Formula	Symmetry	System	Functional	Remark	Result	measured
Al2O3	R-3	-	HSE06@PBE	-	calculated band-gap energy 7.75 eV	Al2O3 (phase not stated): band gap 8.8 eV
stannite Cu2ZnSnS4	-	v_{S}⁰, relative to the pure elements, supercell of 32 atoms	DFT-r2SCAN	doubtful: it includes the strain energy of another functional's geometry	E_f 1.84 eV	-